First-principles data

formula  space group  system  method  remark  result
monoclinic ordered NiCl1.5Br0.5  C2/m, monoclinic  -  LDA  -  volume 19.3 Å³ per atom
Hf2ZrTi2N5  I4/mmm  -  PET-MAD-S 1.6 (machine-learned potential)  -  volume 11.0 Å³ per atom
triclinic ordered Mg0.25Zn0.625Cd0.125O  P1, triclinic  -  MACE-MPA-0 (machine-learned potential)  -  shear modulus (Hill average) 35.66 GPa; Young's modulus (Hill average) 97.01 GPa; highest zone-centre vibration of the computed cell 529.8 cm⁻¹; energy of mixing from MgZn3O4 and MgCd3O4 in the Cmc21 structure 11.18 meV/atom; Poisson's ratio (Hill average) 0.360; longitudinal speed of sound in a polycrystal 5.728 km/s
orthorhombic In2GaPAs2  Imm2, orthorhombic  -  PBEsol  -  bulk modulus 60 GPa
PbB2C2  I4/mcm  -  PBEsol  -  bulk modulus 123 GPa
monoclinic ordered Mg0.25Cd0.25Zn0.5Se  Pm, monoclinic  -  PBE  -  mean electron mass 0.11 electron masses
trigonal TaSiC2  P3m1, trigonal  neutral C vacancy (site 6 of 6), 36-atom supercell  AM05  -  density of states within about 0.4 eV of the Fermi level 0.305 states/eV per atom
tetragonal TaPO5  P4/nmm, tetragonal  -  PBEsol  doubtful  hole mass (harmonic mean over directions) 1.892 m_e